Calculated properties

| crystal | symmetry | system | functional | remark | result |
|---|---|---|---|---|---|
| h-BN | P63/mmc | C on B's site next to Mg on B's site, at the measured lattice, charge -1, spin 1/2, about C1 symmetry, nucleus: B with 3 N at 1.40 to 1.49 Å, 2.46 Å from the atom with the most spin | HSE | this charge is never the stable one | quadrupole coupling eQVzz/h of ¹¹B 2.93 MHz; field-gradient asymmetry η 0.34; net spin on the atom (in its Voronoi cell) 0.113 electrons; net s spin on the atom (in its PAW sphere) 0.004 electrons; net p spin on the atom (in its PAW sphere) 0.060 electrons |
| amorphous In-Ga-Zn oxide (In:Ga:Zn = 5:1:6) | - | H atom (neighbours In at 1.87 Å (which has 5 O), In at 2.08 Å (6 O); nearest O at 2.58 and 2.59 Å) at interstitial H (charge -1; as H on metal; nearest metals In at 1.9 Å, In at 2.1 Å, Zn at 2.7 Å, Zn at 2.9 Å and In at 3.1 Å) | LAK on r2SCAN geometries | such values missed their lab check, which had only other elements; a learned potential made the glass; usually not the lowest form at this charge | quadrupole coupling C_Q of ²H 0.055 MHz; field-gradient asymmetry η 0.08 |